Calculated properties

Calculations on MoReTe4 (No. 187) with PBEsol (remark: doubtful: it includes the strain energy of another functional's geometry) yield an enthalpy of formation of 0.0 eV/atom.
With PBE, we obtain for YLiOS (No. 156) a static dielectric constant κ of 12.
With r2SCAN+rVV10, we obtain for Pb3S2Te (No. 139) (-1% uniaxial strain along [001]) a computed VBM–CBM gap of 0.4 eV.
With PBE, we obtain for KSn3P3 (Pnma) (-3.6% uniaxial strain along [010], other dimensions held) (remark: doubtful) an effective mass of electrons of 0.35 m0.